r2SCAN+U+rVV10 shifted to the HSE06 gap predicts that CuMn5Cl12 [C2/m] has a calculated onset–gap separation (E_onset − E_gap) of 0.08 eV, a direct absorption edge (α = 10 μm⁻¹) of 7.04 eV, a direct optical absorption coefficient α at λ = 589 nm of 0.90 per μm and a η_max of an ideal 0.5 μm thick solar cell (direct transitions only) of 16.3 %.

r2SCAN+rVV10 shifted to the HSE06 gap predicts that orthorhombic Ba2ZnZrS5 [Cmc2_1] has a calculated onset–gap separation (E_onset − E_gap) of 0.42 eV, a direct absorption edge (α = 10 μm⁻¹) of 3.30 eV, a direct optical absorption coefficient α at λ = 589 nm of 0.36 per μm and a η_max of an ideal 0.5 μm thick solar cell (direct transitions only) of 14.0 %.

r2SCAN+rVV10 shifted to the HSE06 gap predicts that monoclinic K2Li2PaTe4 [C2/m] has a calculated onset–gap separation (E_onset − E_gap) of 0.85 eV, a direct absorption edge (α = 10 μm⁻¹) of 3.46 eV, a direct optical absorption coefficient α at λ = 589 nm of 0.00 per μm and a η_max of an ideal 0.5 μm thick solar cell (direct transitions only) of 6.4 %.

r2SCAN+rVV10 shifted to the HSE06 gap gives monoclinic Li2CeAcSe4 [P2/m] a calculated onset–gap separation (E_onset − E_gap) of 0.29 eV, a direct absorption edge (α = 10 μm⁻¹) of 4.46 eV, a direct optical absorption coefficient α at λ = 589 nm of 0.00 per μm and a η_max of an ideal 0.5 μm thick solar cell (direct transitions only) of 5.3 %.

r2SCAN+rVV10 shifted to the HSE06 gap predicts that rhombohedral CeOI2 [R3m] has a calculated onset–gap separation (E_onset − E_gap) of 0.06 eV, a direct absorption edge (α = 10 μm⁻¹) of 1.15 eV, a direct optical absorption coefficient α at λ = 589 nm of 34 per μm and a η_max of an ideal 0.5 μm thick solar cell (direct transitions only) of 29.1 %.

r2SCAN shifted to the HSE06 gap predicts that triclinic Ba2(O2)F6 [P-1] has a calculated onset–gap separation (E_onset − E_gap) of 0.00 eV, a direct absorption edge (α = 10 μm⁻¹) of 2.32 eV, a direct optical absorption coefficient α at λ = 589 nm of 0.00 per μm and a η_max of an ideal 0.5 μm thick solar cell (direct transitions only) of 16.3 %.

r2SCAN+rVV10 shifted to the HSE06 gap gives orthorhombic MgHg2Te3 [Cmc2_1] a calculated onset–gap separation (E_onset − E_gap) of 0.06 eV, a direct absorption edge (α = 10 μm⁻¹) of 2.37 eV, a direct optical absorption coefficient α at λ = 589 nm of 7.4 per μm and a η_max of an ideal 0.5 μm thick solar cell (direct transitions only) of 31.0 %.

r2SCAN+U+rVV10 shifted to the HSE06 gap gives orthorhombic Tl5CrBr8 [Cmmm] a calculated onset–gap separation (E_onset − E_gap) of 0.51 eV, a direct absorption edge (α = 10 μm⁻¹) of 3.69 eV, a direct optical absorption coefficient α at λ = 589 nm of 0.00 per μm and a η_max of an ideal 0.5 μm thick solar cell (direct transitions only) of 8.3 %.

r2SCAN shifted to the HSE06 gap predicts that triclinic Ac3PdO6 [P-1] has a calculated onset–gap separation (E_onset − E_gap) of 0.01 eV, a direct absorption edge (α = 10 μm⁻¹) of 1.43 eV and a η_max of an ideal 0.5 μm thick solar cell (direct transitions only) of 32.4 %.

r2SCAN shifted to the HSE06 gap gives orthorhombic Sr2Np2N5 [Ima2] a calculated onset–gap separation (E_onset − E_gap) of 0.02 eV, a direct absorption edge (α = 10 μm⁻¹) of 2.08 eV, a direct optical absorption coefficient α at λ = 589 nm of 11 per μm and a η_max of an ideal 0.5 μm thick solar cell (direct transitions only) of 26.0 %.

r2SCAN shifted to the HSE06 gap gives tetragonal AcBi2O4At [P4/mmm] a calculated onset–gap separation (E_onset − E_gap) of 0.52 eV, a direct absorption edge (α = 10 μm⁻¹) of 3.17 eV, a direct optical absorption coefficient α at λ = 589 nm of 6.0 per μm and a η_max of an ideal 0.5 μm thick solar cell (direct transitions only) of 17.8 %.

r2SCAN+U shifted to the HSE06 gap gives rhombohedral UPuCl6 [R-3] a calculated onset–gap separation (E_onset − E_gap) of 0.03 eV, a direct absorption edge (α = 10 μm⁻¹) of 1.75 eV, a direct optical absorption coefficient α at λ = 589 nm of 0.00 per μm and a η_max of an ideal 0.5 μm thick solar cell (direct transitions only) of 10.3 %.